tetragonal ZrOS [P4/nmm, No. 129], -2.4% biaxial strain in the (110) plane by LDA → hole mass (harmonic mean over directions) 0.484 m_e
Ni₄PtCo₂Fe [P4̄m2, No. 115] by PBEsol → energy of formation 0.0 eV/atom
Fe₆MgP₄ [P6̄m2, No. 187] by PBE → largest spin moment on one atom 0.000 μB
RuIrPtNi [Pmmm] by revPBE → density of states within about 0.2 eV of the Fermi level 1.598 states/eV per atom, mean Fermi velocity 2.966 10⁵ m/s